We ran PBEsol on rescaled r2SCAN geometries on the W-F pair (W on Cu's site and F on Cu's site) in Cu (Fm-3m) (108-site supercell, 2.07 Å apart, on lattice sites 2.53 Å apart, sharing 4 host neighbours) (remark: the same calculation in r2SCAN missed its lab check on indium's pairs in Cu and Ag) and found that its binding energy E_b (positive values indicate an attractive interaction) is 0.202 eV.